- a shorted capacitor of tetragonal (P4mm) PbTiO3 (001) between Ni-ended NiAl(001) electrodes, 16 cation planes thick, ending in TiO2 below and PbO above, CsCl-type NiAl strained to fit the film, abrupt single-domain model, polarized toward the top interface, at the interface that the polarization points toward: r2SCAN+rVV10 (remark: not checked against measurements) number of contacts per unit area between film Pb and electrode Ni atoms 6.6 per nm², minimum d(Pb–Ni) across the interface (film Pb, electrode Ni) 2.50 Å, average Pb(film)–Ni(electrode) contact distance 2.50 Å